Calculations on MgCdSe₂ (Cm) with DFT (PBEsol) yield a mean clamped-ion dielectric constant of 5.954 and a static refractive index n(0) averaged over directions of 2.440.